Computed values

[RPBE] N diffusion along the coincidence interface of Mo(110) with Ta-terminated WC-type TaN(0001), coincidence-site match of 15:14 surface cells, θ = 0.4°, TaN strain 1.4%, -0.7% (remark: the same calculation in r2SCAN missed its lab check; an idealized interface): energy of N in the substitutional position above its ground-state configuration there = 2.31 eV, interstitial N energy relative to the most stable N site there = 0.00 eV